DFT results

crystal & symmetry & case & theory & E$_{surf}$ [J m-2] \\
\hline
KSrTa2O6 & P4/mmm & (100) surface & r2SCAN+rVV10 & 1.40 \\
(201)-oriented CaY$_{5}$ surface & Cm & - & LDA & 1.01 \\